Q: What does HSE06 on r²SCAN geometries give for an O atom (neighbours Ga at 1.94 Å (which has 5 O), Zn at 2.01 Å (4 O), In at 2.12 Å (5 O), In at 2.20 Å (5 O); 3.3 Å from the defect) at interstitial H (charge -1; as H on metal; nearest metals Zn at 1.6 Å, Zn at 1.7 Å, In at 3.2 Å, In at 3.4 Å and Zn at 3.4 Å) in amorphous InGaZnO4 with a low mass density of 5.53 g cm⁻³ (remark: such values missed their lab check; a learned potential made the glass; usually not the lowest form at this charge)?
A: The oxygen-17 quadrupolar coupling C_Q is -2.17 MHz and the η (EFG) is 0.65.